TASK predicts that V_O near the m-HfO$_2$(001)/a-SiO$_2$ interface (5.9 Å from interface 1 in m-HfO$_2$) (remark: one site in one model; the same calculation in HSE06 missed its lab check) has a CTL (+2/+1) relative to the m-HfO$_2$ VBM of 3.26 eV, a CTL (+1/0) relative to the m-HfO$_2$ VBM of 3.75 eV, a CTL (0/-1) relative to the m-HfO$_2$ VBM of 5.12 eV and a CTL (-1/-2) relative to the m-HfO$_2$ VBM of 5.19 eV.